Within hybrid DFT (HSE06), interstitial H in amorphous In2O3 (in cells of 150 atoms) (150-atom supercell, sample 4, E_F at the CBM, referenced to ½H2) (remark: a learned potential made the glass; the activation energy is too high, to judge by measurements on In-Ga-Zn oxides) is found to have a ΔE_f(min) + ΔE_m(long-range) for charge state +1 of -0.41 eV.

Within DD-PBE0, H at an interstitial site in amorphous In-Ge oxide (In:Ge = 5:1 at. ratio) (155-atom supercell, sample 5, E_F at the CBM, referenced to ½H2) (remark: a learned potential made the glass; the activation energy is too high, to judge by measurements on In-Ga-Zn oxides) is found to have a ΔE_f(min) + ΔE_m(long-range) for charge state +1 of 0.02 eV.

H at an interstitial site in amorphous In-Zn oxide (In:Zn = 1:1 at. ratio) (162-atom supercell, sample 7, E_F at the CBM, referenced to ½H2) was studied in DD-PBE0 (remark: a learned potential made the glass; the activation energy is too high, to judge by measurements), where its ΔE_f(min) + ΔE_m(long-range) for charge state +1 equals 0.02 eV.

Within hybrid DFT (HSE06), interstitial H in amorphous In-Ga-Zn oxide (In:Ga:Zn = 1:2:1) (171-atom sample no. 8, Fermi level at the conduction band minimum, against ½H2) (remark: a learned potential made the glass; the activation energy is too high, to judge by measurements) is found to have a ΔE_f(min) + ΔE_m(long-range) for charge state +1 of 0.41 eV.

interstitial H in amorphous InGaZnO4 (168-atom sample no. 1, Fermi level at the conduction band minimum, against ½H2) was studied in HSE06 (relaxed in HSE06) (remark: a learned potential made the glass; the activation energy is too high, to judge by measurements), where its ΔE_f(min) + ΔE_m(long-range) for charge state +1 equals 0.33 eV.

Within HSE06 (relaxed in HSE06), H at an interstitial site in amorphous In-Si oxide (In:Si = 5:1 at. ratio) (155-atom supercell, sample 5, E_F at the CBM, referenced to ½H2) (remark: a learned potential made the glass; the activation energy is too high, to judge by measurements on In-Ga-Zn oxides) is found to have a ΔE_f(min) + ΔE_m(long-range) for charge state +1 of 0.10 eV.

interstitial H in a non-crystalline In-Ga-Zn mixed oxide (In:Ga:Zn = 3:2:1 by moles of metal) (174-atom supercell, sample 1, E_F at the CBM, referenced to ½H2) was studied in HISS (remark: a learned potential made the glass; the activation energy is too high, to judge by measurements), where its ΔE_f(min) + ΔE_m(long-range) for charge state +1 equals 0.51 eV.

Within HISS, interstitial H in amorphous In-Al-Zn oxide (In:Al:Zn = 3:1:2) (154-atom sample no. 2, Fermi level at the conduction band minimum, against ½H2) (remark: a learned potential made the glass; the activation energy is too high, to judge by measurements on In-Ga-Zn oxides) is found to have a ΔE_f(min) + ΔE_m(long-range) for charge state +1 of 0.62 eV.